B3 C1 V3(001) [Cmcm, No. 63], 5.9 Å film | r2SCAN+D3(BJ) | DOS near E<sub>F</sub> (about ±0.2 eV) 0.486 states/eV per atom
MgPbBr4 [P2/m], Sb substituting for Pb, 1 in 4 | PBEsol+SOC | total spin magnetic moment of the cell 0.918 μB | maximum atom-resolved spin moment 0.235 μB | maximum absolute site-resolved orbital moment m<sub>orb</sub> 0.010 μB
Pd1 Rh2 Sn1(100) [I4/mmm, No. 139], 4.1 Å film | DFT (PBEsol) | DOS near E<sub>F</sub> (about ±0.2 eV) 1.725 states/eV per atom
Ti2V2GaS8 [Imm2], (110) surface, 14.5 Å film | HSE06 hybrid DFT | total magnetic moment per atom 0.38 Bohr magnetons per atom